Calculated properties

Calculations on the [Fe(C6H5O7)(OH)(H2O)2]²⁻ anion in water (octahedral, quintet, ligand bound by 1 alcohol OH and 2 carboxyl O, protonated at coordinated alcohol O; ligand, in any protonation state: citrate) with B3LYP-D4/C-PCM with no outer waters yield a min. Fe–O bond length (ligand carboxyl O) of 2.132 Å, a Fe–O(ligand carboxyl) bond length (max.) of 2.173 Å, a Fe–OH (ligand alcohol) bond distance of 2.195 Å, a d(Fe–OH) of 1.960 Å, a d_min(Fe–OH2) of 2.223 Å and a max. iron–water bond length r(Fe–O_w) of 2.321 Å.